Formula, Symmetry, Functional, Absorption of a small sphere in water (400 to 700 nm) [μm²/μm³], Absorption of a small sphere in water (700 to 1350 nm) [μm²/μm³]
TiAgAu2, P4/mmm, DFT (r2SCAN), 21, 4.5
Y4AsS3, "Pm-3m, no. 221", DFT (r2SCAN), 40, 7.8
scandium magnesium sulfide Sc3MgS, "Pm-3m, no. 221", DFT (r2SCAN), 24, 6.1
Mn-Ni-Zn compound MnNiZn2, "I4/mmm, no. 139", DFT (r2SCAN), 15, 6.6
Pt-In-Ga compound Pt8InGa2, "C2/m, no. 12", DFT (r2SCAN), 17, 4.2
La-Sc-Mg compound LaScMg6, "P4/mmm, no. 123", DFT (r2SCAN), 24, 5.7
barium lanthanum yttrium selenide Ba2LaYSe4, "P2/m, no. 10", r²SCAN+rVV10, 7.4, 33
Ba2Ag2Zn3, C2/m, DFT (r2SCAN), 29, 5.8
Ca-Pd compound CaPd4, "I4/m, no. 87", DFT (r2SCAN), 17, 4.8
Ba-Ca-Zn compound BaCa2Zn3, "P4/mmm, no. 123", DFT (r2SCAN), 33, 6.4
lithium neodymium antimonide Li3NdSb2, "P-3m1, no. 164", DFT (r2SCAN), 12, 2.7
Pt-Cu-Ga compound Pt4Cu3Ga, "P4/mmm, no. 123", DFT (r2SCAN), 19, 4.2
Y-Sc compound Y5Sc, "P-62m, no. 189", DFT (r2SCAN), 18, 6.0
Sr2NiSn8, P4/mmm, DFT (r2SCAN), 12, 2.2
Ca-La-Rh compound CaLaRh4, "F-43m, no. 216", DFT (r2SCAN), 17, 3.1
Y-Cu-Zn compound YCu2Zn2, "I4/mmm, no. 139", DFT (r2SCAN), 31, 2.2
Ba-Al compound BaAl, "R-3m, no. 166", r²SCAN+rVV10, 28, 8.8
barium magnesium indium germanide BaMgIn2Ge, "Imm2, no. 44", DFT (r2SCAN), 13, 5.3
praseodymium copper germanide PrCu2Ge2, "I4/mmm, no. 139", DFT (r2SCAN), 16, 6.2
strontium palladium phosphide Sr2PdP2, "C2/m, no. 12", DFT (r2SCAN), 14, 9.0
thulium zinc germanide Tm4Zn5Ge6, "Cmc2_1, no. 36", DFT (r2SCAN), 9.1, 3.6
Sc2CoCu, P4/mmm, DFT (r2SCAN), 19, 9.4
chromium cobalt boride Cr2CoB2, "P4/mbm, no. 127", DFT (r2SCAN), 12, 4.0
Cr-Ni-Rh compound Cr2NiRh2, "C2/m, no. 12", DFT (r2SCAN), 9.1, 2.3
barium palladium silicide BaPd2Si, "Pmmn, no. 59", DFT (r2SCAN), 27, 4.7
Cu-Zn-Ga compound CuZn5Ga, "C2/c, no. 15", DFT (r2SCAN), 7.0, 2.7
Zr-Cu-Al compound ZrCu6Al6, "Immm, no. 71", DFT (r2SCAN), 14, 5.1
BaCu2Ga, R-3m, DFT (r2SCAN), 34, 6.4
La-Pd-Pt-Zn compound La2PdPt3Zn4, "P-4m2, no. 115", DFT (r2SCAN), 21, 5.2
nickel aluminum germanide Ni6AlGe, "P4/mmm, no. 123", DFT (r2SCAN), 17, 2.7
Ti-Ni-Rh-In compound TiNiRhIn, "F-43m, no. 216", DFT (r2SCAN), 10, 5.1
La-Sc-Pt-Al compound La2ScPt4Al3, "P-4m2, no. 115", DFT (r2SCAN), 22, 7.0